DFT results

| Compound | System | Theory | Remark | Result |
|---|---|---|---|---|
| melt-quenched amorphous InGaZnO$_{4}$ (quench rate 3 K/ps) | In atom (neighbours O at 2.05, 2.09, 2.18, 2.24 and 2.25 Å; nearest metal In at 3.13 Å; 2.4 Å from the defect) at an O vacancy (charge +1; the missing O was bonded to 2 In and 1 Ga; nearest metals Ga at 1.7 Å, In at 1.9 Å, In at 2.4 Å, Zn at 3.2 Å and Zn at 3.3 Å) | HSE06 on r2SCAN geometries | not checked against measurements; a learned potential made the glass; this method's Ga and In couplings were 30 to 70% too small in two measured radicals; the isotropic part lacks core polarization; this form is never the stable one in HSE06 | isotropic ¹¹⁵In HFCC -17.4 MHz; ¹¹⁵In hyperfine coupling tensor principal component (smallest in magnitude) -15.1 MHz; A$_{mid}$(¹¹⁵In) (hyperfine principal value of intermediate magnitude) -18.1 MHz; principal hyperfine parameter A$_{ii}$ of ¹¹⁵In (largest in magnitude) -18.9 MHz |
| tmeda adsorbed on Ni/Si-terminated NiSi(111) | tmeda: tetramethylethylenediamine | detailed balance with unit sticking on rev-vdW-DF2 | this method missed its lab check on binding energies | log10 of the thermal desorption rate constant k$_{des}$ in s⁻¹ at 200 °C 2.2; log10 of the thermal desorption rate constant k$_{des}$ in s⁻¹ at 300 °C 5.1; log10 of the thermal desorption rate constant k$_{des}$ in s⁻¹ at 400 °C 7.2 |
| the reaction Ni(PF3)4(g) + 2 SiH3Cl(g) → NiSi2(s) + 4 PF3(g) + 2 H2(g) + 2 HCl(g) | - | CCSD(T) with measured sublimation enthalpies and rev-vdW-DF2's formation energy of the solid | - | reaction enthalpy ΔH at T = 298 K 1.74 eV |
| amorphous In-Ga-Zn oxide (In:Ga:Zn = 2:2:1) | Ga atom (bonded to 4 O at 1.80 to 1.93 Å), defect-free, quenched sample 1 | r2SCAN with semicore states | such values missed their lab check; a learned potential made the glass | ⁷¹Ga QCC (C_Q) 26.1 MHz |
| interstitial Mg in organosilicate glass (SiCOH) with a methyl-to-Si ratio of 1 | ε$_{F}$ = E$_{g}$/2, referenced to the VBM | r2SCAN+rVV10 on r2SCAN geometries | not checked against measurements; the glass is a bond-switching model | q of the most stable charge state 2 e |
| the gas-phase dissociative electron attachment e⁻ + SiF(SH) → Si(SH) + F⁻ | - | B2GP-PLYP-D3(BJ)//ωB97X-D3(BJ) | not checked against measurements | thermochemical threshold E$_{th}$(0 K) 2.72 eV |
| reaction POCl$_{3}$(g) + e⁻ → PCl$_{3}$⁻(g) + O(g) | - | PBE0-D3(BJ)//ωB97X-D3(BJ) | not checked against measurements | thermochemical threshold E$_{th}$(0 K) 3.77 eV |
| 4H-polytype SiC(000-1) otherwise covered by H | reaction SiH2Cl2(g) → SiH2Cl* + Cl* (dissociative adsorption) at two neighbouring top atoms (bare C and bare C), lateral cell area of 0.98 nm² | transition-state theory on rev-vdW-DF2//r2SCAN+rVV10 | r2SCAN+rVV10 missed its lab check on barriers; a barrierless path may exist; a spin crossing wasn't calculated; its electronic state is in doubt | log10 of the reaction rate per free site in s⁻¹ from the gas at 1 Torr and 1100 °C 2.7; log10 of the reaction rate per free site in s⁻¹ from the gas at 1 Torr and 1350 °C 2.7; log10 of the reaction rate per free site in s⁻¹ from the gas at 1 Torr and 1600 °C 2.8 |
| gas-phase reaction BiEtCl2 → BiCl2 + Et | - | ωB97M-V//PBE0-D3(BJ) | not checked against measurements | BDE_298 197.7 kJ mol⁻¹; reaction Gibbs free energy at 298 K and 1 bar 142 kJ mol⁻¹; reaction Gibbs free energy at 500 K and 1 bar 104 kJ mol⁻¹; reaction Gibbs free energy at 700 K and 1 bar 65 kJ mol⁻¹ |
| β-Ga$_{2}$O$_{3}$ | Li$_\text{Ga}$ center, Ga site with O coordination number 6 and average bond distance 2.00 Å, supercell moment 1 μB for charge -1, 0 μB for charge -2, metastable atomic arrangement for charge -1 | DD-r2SCAN | - | offset ΔQ of the potential energy curve minima for charge states -1 and -2 2.28 amu^½ Å; ΔR$_{max}$ between charge states -1 and -2 0.18 Å |
| TiO$_{2}$ (rutile, P4₂/mnm, clean (110) surface) | reaction Ti(acac)4* + 4 H* (on O) → Ti vacancy holding 4 H + Ti(acac)4(g) at a top Ti atom (originally bonded to 5 O), A = 1.15 nm² per surface cell | HSE06-D3(BJ)//r2SCAN+rVV10 | not checked against measurements; a state may be metastable; crowded by its periodic images; sensitive to the slab's thickness | etch product desorption energy 3.45 eV |
| clean (0001) surface of ruthenium | bis(cyclopentadienyl)ruthenium adsorbed on a full inhibitor layer of butanethiol (bound by BuSH → C4H9S* + ½ H2; 5.7 per nm²), less one molecule per cell,, slab cell with a surface area of 1.57 nm² | r2SCAN+rVV10 | - | minimum molecule–inhibitor H–H distance 2.22 Å; Δz of the precursor's Ru from the undisturbed layer's top heavy atom, positive above it 1.7 Å; q$_{Bader}$ of the adsorbed molecule 0.01 e |
| NaCl-type GaN with 12.5% Zn and 12.5% Si substitution on the cation sublattice | fully relaxed Ga$_{36}$Zn$_{6}$Si$_{6}$N$_{48}$ supercell, one special quasi-random structure | r2SCAN+rVV10 | this method missed its lab check | energy relative to the wurtzite phase 828.2 meV per formula unit |
| the reaction CHCHCHCHCH* → CHCHCHCHC* + H* on Ir(111) | - | harmonic transition-state theory on rev-vdW-DF2 | this method missed its lab check on barriers | log₁₀ of the forward rate constant k$_{f}$ (s⁻¹) at 200 °C 10.5; log₁₀ of the forward rate constant k$_{f}$ (s⁻¹) at 300 °C 11.0; log₁₀ of the forward rate constant k$_{f}$ (s⁻¹) at 400 °C 11.3; log10 of the backward rate constant in site⁻¹ s⁻¹ at 300 °C and unit coverages 7.7 |
| α-cristobalite SiO2(101) with 4.9 single silanols per nm² | etch step (*O)3SiH + H2O(g) → (*O)2SiH(OH) + *OH (H2O breaking the Si-O back bond), 1.63 nm² cell | r2SCAN+rVV10 | - | change in zero-point energy from the adsorbed state to the transition state -0.09 eV; zero-point correction to the apparent activation barrier, measured from the separated reactants 0.00 eV; ΔZPE_ads (before reaction) 0.09 eV; zero-point contribution to the reaction energy, referenced to the separated reactants and taken to the product 0.09 eV |
| reaction Rh(acac)* → Rh(CH3C(O)CHC(CH2)O)* + H* on Rh(211) | acac: acetylacetonate | rev-vdW-DF2 | this method missed its lab check | barrier height from the adsorbed reactant to the transition state 0.42 eV |